First-principles data

vdW-DF-cx gives B4C (Cm) (remark: in the model cell's axes, which needn't be the real crystal's) an elastic constant C11 of 490 GPa, an elastic constant C12 of 102 GPa, an elastic constant C13 of 94.6 GPa, an elastic constant C33 of 545 GPa, an elastic constant C44 of 198 GPa and an elastic constant C66 of 182 GPa.
optB88-vdW gives NaBH₄ (No. 137) (remark: in the model cell's axes, which needn't be the real crystal's) an elastic constant C11 of 43.5 GPa, an elastic constant C12 of 8.7 GPa, an elastic constant C13 of 12.0 GPa, an elastic constant C33 of 47.9 GPa, an elastic constant C44 of 9.4 GPa and an elastic constant C66 of 8.6 GPa.